[r²SCAN] Li5S2Cl [R3m]: calculated density = 1.66 g/cc, energy relative to competing phases = 42 meV/atom, E_coh = 3.49 eV per atom
[r2SCAN+rVV10] tetragonal PdHgCs2Br6 [I4/mmm, tetragonal]: calculated density = 5.26 g/cc, energy relative to competing phases = -12 meV/atom, E_coh = 2.73 eV per atom
[r²SCAN] tetragonal Al4Ni3Li [P4/mmm, tetragonal]: calculated density = 4.88 g/cc, energy relative to competing phases = 45 meV/atom, E_coh = 4.27 eV per atom, total DOS at the Fermi energy = 0.32 per eV per atom
[r²SCAN] KNaGeF6 [P312]: calculated density = 2.89 g/cc, E_coh = 4.18 eV per atom